Calculated properties

Within rVV10, C10H4Bi2S2 [P21/c] is found to have a volume of 14.4 Å³/atom.